Within PBEsol, a neutral Rb vacancy in rubidium magnesium manganese fluoride Rb2MgMnF6 (P4/mmm, no. 123) (30-atom cell, chemical potentials of the pure elements) (remark: not the ground state) is found to have a formation energy E_f of 3.0 eV. The neutral H interstitial in Hf3S4Te2 (P-3m1, no. 164) (36-atom cell, chemical potentials of the pure elements) was studied in PET-OMat-S (machine-learned potential) (remark: doubtful: it includes the strain energy of another functional's geometry), where its formation energy E_f equals 0.7 eV. A neutral Bi vacancy in Mg2AlBiO6 (R3) (40-atom cell, from the pure elements) was studied in r2SCAN+rVV10, where its formation energy E_f equals 9.6 eV. Within PBEsol, a neutral Rh vacancy (next to 7 Al and 1 Ti) in Ti-Rh-Al compound TiRh6Al5 (Cmmm, no. 65) (36-atom cell, chemical potentials of the pure elements) is found to have a formation energy E_f of 1.9 eV. Within r²SCAN, a neutral Ba vacancy in Ba-Ag-Ga compound BaAgGa3 (I4mm, no. 107) (25-atom cell, chemical potentials of the pure elements) (remark: doubtful) is found to have a formation energy E_f of 3.6 eV. A neutral Rh vacancy (4-fold site) in titanium iron rhodium boride Ti2FeRh5B2 (P4/mbm, no. 127) (40-atom cell, chemical potentials of the pure elements) was studied in mBEEF (remark: doubtful: it includes the strain energy of another functional's geometry), where its formation energy E_f equals 2.2 eV. Within PET-OMat-S (machine-learned potential), the neutral Cu interstitial in rubidium chromium selenide RbCrSe2 (R3m, no. 160) (28-atom cell, chemical potentials of the pure elements) is found to have a formation energy E_f of 1.0 eV. Neutral W on the Nb site in Nb-W compound NbW7 (R-3m, no. 166) (supercell of 32 atoms, under niobium-rich conditions) was studied in r2SCAN+D3(BJ)+SOC (remark: doubtful: it includes the strain energy of another functional's geometry), where its formation energy E_f equals 0.3 eV. Within r2SCAN+rVV10, neutral Fe on the Pd site in Nb-Fe-Pd compound NbFe4Pd (F-43m, no. 216) (24-atom cell, chemical potentials of the pure elements) is found to have a formation energy E_f of 0.5 eV. The neutral Tl self-interstitial in IMgO6Tl (P312, no. 149) (27-atom cell, chemical potentials of the pure elements) was studied in HSE06 (remark: doubtful: it includes the strain energy of another functional's geometry), where its formation energy E_f equals 3.7 eV. A neutral As vacancy in AsB2Ta3 (P63/mmc, no. 194) (36-atom cell, chemical potentials of the pure elements) was studied in PET-OMat-S (machine-learned potential), where its formation energy E_f equals 2.3 eV. A neutral Sc vacancy in ScTaAl4 (F-43m) (24-atom cell, from the pure elements) was studied in LDA (remark: doubtful: it includes the strain energy of another functional's geometry), where its formation energy E_f equals 3.7 eV. A neutral Ta vacancy (site 2 of 3) in Ta3MoC2 (P3m1) (24-atom cell, from the pure elements) was studied in r²SCAN, where its formation energy E_f equals 4.9 eV. Within PBEsol, neutral Ga on the Sb site (site 3 of 6) in Ga5In3P2Sb6 (Pmm2, no. 25) (32-atom cell, chemical potentials of the pure elements) is found to have a formation energy E_f of 0.9 eV. A neutral Ca vacancy (next to 9 Ca and 3 Mg) in Ca-Mg compound Ca5Mg (P-62m, no. 189) (supercell of 36 atoms, under magnesium-rich conditions) was studied in OFR2 (remark: doubtful: it includes the strain energy of another functional's geometry), where its formation energy E_f equals 1.0 eV. A neutral Ni-on-Au antisite in Ni7Au2 (P-31m) (27-atom cell, Au-rich) was studied in r2SCAN+rVV10 (remark: doubtful: it includes the strain energy of another functional's geometry), where its formation energy E_f equals -0.6 eV.